Calculated properties

formula & system & functional & remark & bond distance R(F–Hf) [Å] & surface–adsorbate F–Hf bond length [Å] \\
\hline
fluorinated monoclinic HfO2(-111), with 18.3 F per nm² & surface F atom (bonded to Hf, and to Hf of the adsorbate; 0.1 Å below the adsorbate-free surface's top heavy atom) beside intact adsorbed HfCl4, coverage 0.76 per nm² & r2SCAN+rVV10 & the surface is metastable, as it has a lower form; partly dissociated, with a bond stretched by over 18%; a bond of the surface opens & 2.11 & 2.11 \\